{"formula": "(100) H1 N1 Sr1 surface", "sg": "I4mm, #107", "case": "film thickness 9.4 Å", "xc": "HSE12", "remark": "doubtful: it includes the strain energy of another functional's geometry", "surface energy σ [J/m^2]": 0.84}
{"formula": "AuAg4In", "sg": "P-1", "xc": "DFT (PBEsol)", "DOS within ~0.4 eV of EF [states/eV per atom]": 0.290}
{"formula": "SrAgZn2In", "sg": "Imm2", "case": "(100) surface, 8.6 Å film", "xc": "hybrid DFT (HSE06)", "DOS within ~0.2 eV of EF [states/eV per atom]": 0.427}
{"formula": "N2 V3", "sg": "R3̄c, #167", "case": "neutral interstitial N (Nᵢ), cell size N_atoms = 40", "xc": "HISS", "DOS within ~0.4 eV of EF [states/eV per atom]": 0.410}
{"formula": "As2 Ba2 Cu1 Li1", "sg": "Amm2, #38", "xc": "DFT (PBEsol)", "cell volume per atom [Å³ per atom]": 29.6}
{"formula": "Cl1 Lu1 O3 Se1", "sg": "Pnma, #62", "case": "N incorporated on the O sublattice (NO) (2-fold site), on 1 of 12 sublattice sites", "xc": "DFT (r2SCAN)", "calculated largest gap near EF [eV]": 2.883, "calculated energy gap between occupied and unoccupied states [eV]": 1.368}
{"formula": "Al8 Mo2 Ti1", "sg": "Cm, #8", "case": "Ta incorporated on the Ti sublattice (TaTi), on 1 of 5 sublattice sites", "xc": "TM", "remark": "doubtful: it includes the strain energy of another functional's geometry", "energy of substitution [eV]": 0.26}
{"formula": "Cl6 Cs1 Mn1 V1", "sg": "P312, #149", "xc": "DFT (PBEsol)", "polycrystalline shear wave velocity [km s⁻¹]": 1.676, "Debye temperature from elastic constants [K]": 180.5}
{"formula": "GeSi2", "sg": "P2/m", "case": "neutral Ge vacancy (site 2 of 2), 48-atom cell, Ge-rich", "xc": "r2SCAN+rVV10", "formation energy [eV]": 3.86}
{"formula": "Hf1 Mo1 N6 Nb3 Zr1", "sg": "Amm2, #38", "xc": "r2SCAN+SOC", "DOS within ~0.4 eV of EF [states/eV per atom]": 0.331}
{"formula": "Cl6 K2 Mn1 Na1", "sg": "I4/m, #87", "xc": "hybrid DFT (HSE06)", "calculated largest gap near EF [eV]": 1.980, "calculated energy gap between occupied and unoccupied states [eV]": 1.859, "largest local magnetic moment (spin contribution) [μB]": 3.895}
{"formula": "(101) Cu4 Pd5 W1 surface", "sg": "P4/mmm, #123", "case": "film thickness 11.0 Å", "xc": "WC", "DOS within ~0.2 eV of EF [states/eV per atom]": 0.652}
{"formula": "As1 Ga1 In2 P2", "sg": "Cm, #8", "case": "neutral antisite In on the Ga sublattice (InGa) (next to 1 As and 3 P), cell size N_atoms = 36", "xc": "hybrid DFT (HSE06)", "calculated largest gap near EF [eV]": 1.252, "calculated energy gap between occupied and unoccupied states [eV]": 1.252}
{"formula": "(112̄0) Fe2 La1 Si1 surface", "sg": "R3m, #160", "case": "film thickness 7.8 Å", "xc": "DFT (PBEsol)", "surface energy σ [J/m^2]": 1.85}
{"formula": "C2 N5 V2 W5", "sg": "P3m1, #156", "case": "Mo incorporated on the W sublattice (Mo_W) (site 4 of 5), 20% Mo-doped", "xc": "TASK", "DOS within ~0.4 eV of EF [states/eV per atom]": 0.310}
{"formula": "Ni4Zn", "sg": "R-3m", "xc": "PBEsol+DMFT", "long-time d-shell moment in the paramagnet (maximum over sites) [μB]": 0.320, "largest instantaneous d-electron local moment [μB]": 1.038}
{"formula": "(110) Al2 Se1 Si1 surface", "sg": "I4̄2d, #122", "case": "film thickness 8.0 Å", "xc": "r2SCAN+D3(BJ)", "calculated min. direct gap [eV]": 1.159}
{"formula": "Fe2 Mn6 Pd1", "sg": "C2/m, #12", "xc": "DFT (PBEsol)", "remark": "not the ground state; doubtful", "length of lattice vector a [angstrom]": 7.914, "lattice constant b [angstrom]": 3.491, "c lattice constant [angstrom]": 7.567, "crystallographic density Dx [g/cm3]": 9.206, "avg. NN distance rNN [angstrom]": 2.409, "lattice parameter β (conventional cell) [deg]": 109.1}
{"formula": "Pb3 Se2 Te1", "sg": "P2/m, #10", "case": "neutral Te vacancy defect (VTe), 24-atom simulation cell, with respect to the elemental phases", "xc": "hybrid DFT (HSE06)", "remark": "doubtful: it includes the strain energy of another functional's geometry", "formation energy [eV]": 2.09}
{"formula": "Al3 Np1", "sg": "Pm3̄m, #221", "case": "La incorporated on the Np sublattice (LaNp), on 1 of 8 sublattice sites", "xc": "DFT (LDA)", "remark": "doubtful: the moment doesn't fit the electron count, so bands are partly filled on this k-mesh", "calculated energy gap between occupied and unoccupied states [eV]": 0.000}
{"formula": "Mo4 Re1 S8 Se2", "sg": "Cm, #8", "case": "isolated sheet, thickness 1 layer", "xc": "r2SCAN+D3(BJ)", "calculated electronic band gap [eV]": 0.00}
{"formula": "(010) S4 V1 Zr1 surface", "sg": "Pc, #7", "case": "film thickness 18.1 Å", "xc": "HSE03", "calculated electronic band gap [eV]": 0.37}
{"formula": "Ir1 Ru3", "sg": "Pmmn, #59", "xc": "MS-B86bl", "cell volume per atom [Å³ per atom]": 13.6}
{"formula": "MgPb4Se5", "sg": "C2/m", "case": "(100) surface, 12.2 Å film", "xc": "HSEsol", "calculated min. direct gap [eV]": 1.511}
{"formula": "Li4 O5 U1", "sg": "I4/m, #87", "case": "H incorporated on the O sublattice (HO) (next to 5 Li and 1 U), on 1 of 20 sublattice sites", "xc": "DFT (PBEsol)", "total spin magnetic moment of the cell [μB]": 1, "largest local magnetic moment (spin contribution) [μB]": 0.374}
{"formula": "Al3 Y4 Zn3", "sg": "Amm2, #38", "xc": "PET-MAD-S 1.6 (machine-learned potential)", "cell volume per atom [Å³ per atom]": 21.9}
{"formula": "(100) Ni2 Sn1 U2 surface", "sg": "P4/mbm, #127", "case": "film thickness 13.3 Å", "xc": "DFT (PBEsol)", "avg. NN distance rNN [angstrom]": 2.570, "vertical distance between the film's topmost and bottommost nuclei [angstrom]": 11.35, "minimum interatomic distance [angstrom]": 2.497}
{"formula": "C2 Hf2 N3 Ti3", "sg": "C2, #5", "case": "O incorporated on the C sublattice (OC) (next to 2 Hf and 4 Ti), on 1 of 10 sublattice sites", "xc": "DFT (PBEsol)", "energy of substitution [eV]": -3.46}
{"formula": "Mo2 S3 Se3 Ta1", "sg": "Cm, #8", "case": "neutral antisite Ta on the Mo sublattice (TaMo) (next to 1 S and 5 Se), cell size N_atoms = 27", "xc": "r2SCAN+D3(BJ)", "average nearest-neighbor outward relaxation at the defect site [angstrom]": 0.032, "largest displacement magnitude among host-lattice atoms [angstrom]": 0.042}
{"formula": "Ba1 Cu1 Mg1", "sg": "P4/nmm, #129", "xc": "DFT (r2SCAN)", "formation energy from the elements [eV/atom]": -0.01}
{"formula": "In2 Pt3", "sg": "P6₃/mmc, #194", "xc": "optB88-vdW", "remark": "doubtful", "DOS within ~0.4 eV of EF [states/eV per atom]": 0.226}
{"formula": "Ta2Ru", "sg": "Cmcm", "case": "neutral Ta vacancy (next to 4 Ru and 10 Ta), 36-atom cell, Ru-rich", "xc": "r2SCAN+SOC", "remark": "doubtful: it includes the strain energy of another functional's geometry", "formation energy [eV]": 2.11}